DFT results

[r2SCAN+rVV10] Cs4Hg3Cl10 [I4/mmm]: mean Bader basin volume (Cs) = 37.9 Å³, mean Bader basin volume (Hg) = 19.0 Å³, mean Bader basin volume (Cl) = 31.0 Å³
[DFT-r2SCAN] K2Os3NbO12 [C2]: mean Bader basin volume (K) = 23.2 Å³, mean Bader basin volume (Os) = 10.2 Å³, mean Bader basin volume (Nb) = 9.2 Å³, mean Bader basin volume (O) = 14.6 Å³